Calculated properties

Compound & Space group & Case & Functional & v_median of heat carriers along the axis of smallest κ [km/s] & Median heat-carrier lifetime in the least thermally conductive direction [ps] \\
\hline
RhSb₃S₈ & R3̄m, No. 166 & at T = 300 K & r2SCAN+rVV10 & 1.4 & 65 \\